[r2SCAN] LiGdCl4 (space group I4_1/a): site moments (Gd) = 6.97 μB